DFT results

- Pb2ZrTiO6 (Pmm2, #25), -2.4% biaxial strain parallel to (010): DFT (LDA) average volume per atom 13 Å³/atom
- Fe2CoPt (Pmmm): PET-OMat-S (machine-learned potential) (remark: doubtful: it relaxed to a cell whose proportions differ from the given one's by over 8%; without LO-TO splitting) maximum zone-center phonon frequency (no LO-TO splitting) 231 1/cm
- HfNbTi2Si4 (Pmmm, #47): PET-MAD-S 1.6 (machine-learned potential) average volume per atom 16 Å³/atom
- Pd2Ni2SiGe3 (Pm): DFT-PBEsol average volume per atom 14 Å³/atom
- Pt4GeV (P-6m2, #187), +2.4% biaxial strain parallel to (0001): LAK (remark: doubtful: the average over energy may be far from the value at the Fermi level itself, and can even change the other way) average DOS within approximately ±0.2 eV of the Fermi level 0.788 states/eV per atom
- GeSi3 (Fmm2, #42), -2% biaxial strain parallel to (100): DFT (LDA) computed bandgap 0.0 eV
- Sn2WSiO8 (R3m, #160): DFT (r2SCAN) computed bandgap 2.3 eV
- SnS (P6_3mc, #186): PBEsol+SOC computed bandgap 0.5 eV; vs measured: SnS (Pnma): band gap = 1.06 eV (single crystal, 300 K, indirect, XPS and IPES)
- RuTiSn (P63/mmc): DFT-PBE average DOS within approximately ±0.2 eV of the Fermi level 0.677 states/eV per atom
- Ag2TaNbO6 (R3, #146), +2.4% biaxial (11-20) strain at constant perpendicular cell length: DFT-PBEsol (remark: doubtful) orientationally averaged effective hole mass (harmonic average) 1.796 m0
- Cu6SeS5 (Cm, #8), -1.6% biaxial strain parallel to (010): DFT (r2SCAN) a 6.520 angstrom, lattice constant b 3.828 angstrom, c 16.21 angstrom, density ρ 5.093 g/cm3, mean distance to the closest neighbouring atom 2.208 angstrom, distance from selenium to the closest atom in its first coordination shell 2.231 angstrom
- NbAg (Pm-3m): rSCAN (remark: doubtful: it includes the strain energy of another functional's geometry) ΔHf 0.6 eV/atom